Computed values

[ωB97M-V//ωB97X-D3(BJ)] gas-phase dissociation GaMe(Me-amd)⁻ → Ga(Me-amd) + CH3⁻, Me-amd: N,N'-dimethylacetamidinato (remark: not checked against measurements): dissociation energy at 0 K = 2.03 eV
[ωB97M-V//ωB97X-D3(BJ)] gas-phase dissociation Si(vinyl)F⁻ → SiF⁻ + C2H3 (remark: not checked against measurements): dissociation energy at 0 K = 3.61 eV
[ωB97M-V//ωB97X-D3(BJ)] Si(CF₃)₃⁻ + CF₃ dissociation channel of gas-phase Si(CF₃)₄⁻ (remark: not checked against measurements): dissociation energy at 0 K = 1.29 eV
[ωB97M-V//ωB97X-D3(BJ)] gas-phase dissociation Bi(OMe)⁺ → Bi⁺ + OCH3 (remark: not checked against measurements; an atom's spin-orbit lowering may be too small): dissociation energy at 0 K = 1.79 eV
[ωB97M-V//ωB97X-D3(BJ)] reaction SiCl(NH₃)⁺(g) → Si(NH₃)(g) + Cl⁺(g) (remark: not checked against measurements): dissociation energy at 0 K = 11.38 eV
[ωB97M-V//ωB97X-D3(BJ)] gas-phase dissociation InMe2Br⁻ → InMe2 + Br⁻ (remark: not checked against measurements): dissociation energy at 0 K = 1.41 eV
[ωB97M-V//ωB97X-D3(BJ)] gas-phase dissociation TaEtCl4⁺ → TaEtCl3 + Cl⁺ (remark: not checked against measurements): dissociation energy at 0 K = 8.04 eV
[ωB97M-V//ωB97X-D3(BJ)] gas-phase dissociation BCl2(SMe)⁺ → BCl2 + SMe⁺ (remark: not checked against measurements): dissociation energy at 0 K = 4.13 eV
[ωB97M-V//ωB97X-D3(BJ)] gas-phase decomposition of the C₂HCl₃⁻ anion to CHCl⁻ and neutral CCl₂, parent molecule: trichloroethylene (remark: not checked against measurements): dissociation energy at 0 K = 4.95 eV
[ωB97M-V//ωB97X-D3(BJ)] gas-phase dissociation MoCpH(CO)3⁺ → MoCp(CO)3⁺ + H (remark: not checked against measurements): dissociation energy at 0 K = 2.56 eV
[ωB97M-V//ωB97X-D3(BJ)] gas-phase elimination of atomic oxygen from ScOCl⁺ yielding ScCl⁺ (remark: not checked against measurements; unsure, as CCSD(T) disagrees): dissociation energy at 0 K = 3.77 eV
[ωB97M-V//ωB97X-D3(BJ)] the gas-phase dissociation SnH2F⁻ → SnHF + H⁻ (remark: not checked against measurements): dissociation energy at 0 K = 3.12 eV
[ωB97M-V//ωB97X-D3(BJ)] gas-phase elimination of atomic chlorine from InCl(NH₂)⁺ yielding In(NH₂)⁺ (remark: not checked against measurements): dissociation energy at 0 K = 2.78 eV
[ωB97M-V//ωB97X-D3(BJ)] gas-phase dissociation RuCpMe⁻ → RuCp⁻ + CH3 (remark: not checked against measurements; a ground state's spin is unsure): dissociation energy at 0 K = 2.79 eV
[ωB97M-V//ωB97X-D3(BJ)] gas-phase fragmentation of the SiFBr⁻ anion to SiF⁻ and atomic bromine (remark: not checked against measurements): dissociation energy at 0 K = 4.02 eV
[ωB97M-V//ωB97X-D3(BJ)] gas-phase fragmentation of the RhOCl⁻ anion to RhO⁻ and atomic chlorine (remark: not checked against measurements): dissociation energy at 0 K = 5.05 eV